Simulation summary

Calculations on TeI4 (I41/amd) with rev-vdW-DF2 yield an atomic volume of 41.7 Å³ per atom. Calculations on Pt2NiGa (No. 123) with PET-OMat-S (machine-learned potential) yield an atomic volume of 14.1 Å³ per atom. With rev-vdW-DF2, we obtain for Ni3GeS2 (No. 194) an atomic volume of 15.1 Å³ per atom. Calculations on CrPt12Zn3 (No. 123) (-1% biaxial strain in the (001) plane) with PBEsol yield an atomic volume of 14.4 Å³ per atom.